According to r2SCAN, Mg3Cd [I4/mmm] has a hyperbolic bandwidth of 0.00 eV, a CIE 1976 a,b chroma of 1, a CIELAB lightness of 95, a CIELAB a* of 1, a CIE b* of 0.00 and a minimum plasma energy over polarizations of 7.25 eV.